Q: What does rev-vdW-DF2 give for the reaction HF* → F* + H* on Al-terminated Al3Ta(110) precovered with 17.2 F per nm² (1.4 nm² cell) (remark: the layer has a lower arrangement that the search missed; the surface itself rearranges; counts from the reactant's rearranged layer; the top may be too high, as its layer is in a higher form than the reactant's; may include a further rebuilding of the surface; the layer is metastable)?
A: The d(F–H) at the transition state for the bond being cleaved is 1.06 angstrom, the magnitude of the imaginary frequency at the transition state in the rigid-slab approximation is 121 cm⁻¹ and the ZPE(TS) − ZPE(reactant state) is -0.10 eV.